Computed values

heavily doped Si (Fd-3m) with As substituting for 0.781% of the host atoms (3.9×10²⁰ cm⁻³) (periodic charge-neutral doping, pristine r2SCAN lattice constants, SOC not included) was studied in HSE06 on r²SCAN geometries (remark: this method missed its lab check), where its optical effective mass (undoped host with as many electrons in rigid bands) equals 0.333 m_e and its unscreened plasma energy (undoped host with as many electrons in rigid bands) equals 1.27 eV.
Within r²SCAN+rVV10, HfO<sub>2</sub>:Be (Pca2₁, 6.25% cation-site substitution, 3.12% of O sites vacant for charge balance) (stress-free, Hf<sub>30</sub>Be<sub>2</sub>O<sub>62</sub> SQS supercell, one configuration) is found to have a mean Bader charge of Be of 1.76 e, a mean Bader charge of Hf of 2.73 e and a mean Bader charge of O of -1.38 e.
the reaction CH3C(C)CH* → CH3C(C)C* + H* on Ni(111) was studied in rev-vdW-DF2, where its C-H distance in the transition state (breaking bond) equals 1.79 Å, its magnitude of the transition state's imaginary frequency (rigid slab) equals 717 cm-1, its net Bader charge on the adsorbate in the transition state equals -0.77 e and its zero-point correction to the forward barrier equals -0.13 eV.
The (1 1 3) facet of TiSi<sub>2</sub> (space group Fddd, No. 70) (outer planes as cut: Si/Si/Ti/Ti at depths of 0.0/0.6/0.8/1.4 Å, axes: 4.8 × 8.3 × 8.5 Å) was studied in r²SCAN+rVV10//rev-vdW-DF2 (remark: not checked against measurements), where its work function equals 4.6 eV. Experimentally, TiSi2 (Fddd) has a work function of 3.95 eV.
Within ωB97M-V//ωB97X-D3(BJ), the SnCl(NH<sub>2</sub>)<sub>2</sub>⁺ + NH<sub>2</sub> + 2e⁻ channel in electron ionization of gas-phase SnCl(NH<sub>2</sub>)<sub>3</sub> (remark: not checked against measurements) is found to have a thermochemical threshold energy at 0 K of 10.37 eV.
An O atom (bonded to 1 In, 1 Ga and 2 Zn; 2.97 Å from the defect) at an O vacancy (charge 0; the missing O was bonded to 3 In and 1 Zn; nearest metals In at 1.7 Å, Zn at 2.0 Å, In at 2.5 Å, In at 2.9 Å and In at 2.9 Å) in low-density amorphous structure of InGaZnO<sub>4</sub> at 5.53 grams per cubic centimetre was studied in DFT (r2SCAN) (remark: such values missed their lab check; a learned potential made the glass), where its quadrupole coupling C_Q of ¹⁷O equals -3.33 MHz and its field-gradient asymmetry η equals 0.33.
Within r²SCAN+rVV10, the reaction Hf(NMe2)4 → Hf(NMe2)3* + NMe2* (Hf(NMe2)4 = tetrakis(dimethylamido)hafnium) at a full inhibitor layer of acetylacetone (enol) (bound by Hacac + OH* → C5H7O2* + H2O; 2.8 per nm²) on Cu2O(100) with 5.6 bridging OH per nm² (a model of copper's native oxide) (1.43 nm² cell) (remark: an unconfirmed saddle) is found to have a reacting Hf-O distance at the transition state of 2.27 Å, a reacting N-Cu distance at the transition state of 2.89 Å and a reacting Hf-N distance at the transition state of 2.25 Å.
Cu<sub>i</sub> in 4H-SiC (4H polytype, +1 charge state, defect concentration 1×10²⁰ cm⁻³, free-carrier scattering neglected, directionally averaged) was studied in HSE06 (partly with r²SCAN force constants) + T-matrix and Boltzmann transport (remark: the same calculation in r2SCAN missed its lab check on dopants that give free carriers; the defect's scattering is probably a little low; from a small supercell, whose images affect the defect strongly), where its reduction of the lattice thermal conductivity at 300 K equals 59 % and its added thermal resistivity at 300 K equals 3.1 m K/kW.